Calculated properties

We ran r²SCAN on P substituting for Si at the Σ5 (310)[001] symmetric tilt grain boundary in fluorite NiSi2 (substituting for Si 1.0 Å from the boundary plane, one solute atom per 0.92 nm²) (remark: not checked against measurements) and found that its E_seg relative to a substitutional site in bulk NiSi2 (negative if bound) is -0.44 eV.